Compound & Space group & System & Method & Remark & Result \\
\hline
orthorhombic lanthanum scandate & - & Hf atom occupying a Sc lattice site (HfSc), 1 in 8 & r²SCAN & doubtful & substitution energy E$_{sub}$ 1.82 eV \\
DyRh2Si2 & No. 139 & Zr_Dy, 1 of 5 replaced & GGA-PBEsol & - & DOS within ~0.4 eV of E$_{F}$ 1.050 states/eV per atom; spin polarisation near the Fermi level -60.41 %; total magnetic moment per cell 19.15 μ_B; largest local spin magnetic moment μ$_{spin}$ 4.655 μ_B \\
Hf4Zr3C2N5 & I4mm & P substituting for N (site 5 of 5), 10% P & r²SCAN & - & cell parameter a 3.287 Å; unit cell dimension c 32.41 Å; mean distance between the dopant and its 6 nearest neighbours 2.378 Å; relative change in mean atomic volume 3.849 % \\
rhombohedral Mg$_{8}$ScPt$_{6}$ intermetallic & R$\bar{3}$ & (11$\bar{2}$0) face, 7.7 Å film & HSE & - & theoretical VBM–CBM gap 0.00 eV \\
Sr5Ca3Si4 & Pm & neutral Si vacancy (site 1 of 4), 24-atom cell, from the pure elements & LDA & doubtful: it includes the strain energy of another functional's geometry & E$_{form}$ 2.67 eV \\
tetragonal zircon BiVO4 & I41/amd & Ni substituting for Bi, 1 in 8 & r²SCAN & doubtful: the result may have an error that comes from the set-up or the analysis & mean distance between the dopant and its 8 nearest neighbours 2.402 Å \\
hexagonal Co$_{7}$Pd intermetallic & P$\bar{6}$m2 & neutral Co-site vacancy (VCo) (site 2 of 3), 24-atom cell, Co-rich & HSE & doubtful: it includes the strain energy of another functional's geometry & E$_{form}$ 0.43 eV \\
stannite copper zinc germanium selenide & I$\bar{4}$2m & Si atom occupying a Se lattice site (SiSe), 1 in 16 & r²SCAN & doubtful: the k-mesh, or the interpolation on it, may be too coarse & mean distance between the dopant and its 4 nearest neighbours 2.339 Å \\